Calculated properties

CuSb (space group P63/mmc) was studied in DFT (PBEsol), where its magnetic moment per atom equals 0.00 μ_B/atom.